DFT results

When Y3SnN (yttrium tin nitride) in Pm-3m, cubic is calculated with r²SCAN, the DOS at EF with SOC is 0.54 per eV per atom.
We ran r²SCAN on EuPd3B (europium palladium boride) in Pm-3m, cubic and found that its ħω_p is 2.98 eV, its rms Fermi velocity ⟨v_F²⟩^(1/2) is 2.32 ×10⁵ m/s and its resistivity–mean free path product (ρλ) is 14.9 ×10⁻¹⁶ Ω m².